Simulation summary

formula & space group & case & functional & remark & result \\
\hline
Cd$_{3}$LiRbO$_{4}$ & Cm & - & DFT-PBEsol & - & ΔH$_{f}$ -1.24 eV per atom \\
cotunnite-type MnF2 & Pnma & (001) surface, 10.3 Å film & DFT-HSE06 & not the ground state & magnetic moment 1.67 μ_B/atom \\
Nb$_{3}$Ge$_{2}$ & P4/mbm & (1 0 0) facet, 13.6 Å thick film & r²SCAN+D3(BJ) & - & density of electronic states g(E) within roughly 0.2 eV on either side of the Fermi level 0.536 states/eV per atom \\
GaIn$_{6}$As$_{7}$ & P1 & tellurium on the arsenic site (TeAs) (site 3 of 4), 1 out of 14 & vdW-DF & doubtful: it includes the strain energy of another functional's geometry & energy of substitution 0.05 eV \\